{"formula": "WNbTe4", "sg": "P-6m2", "case": "at 4 GPa", "xc": "rev-vdW-DF2", "volume [Å³/atom]": 24.1}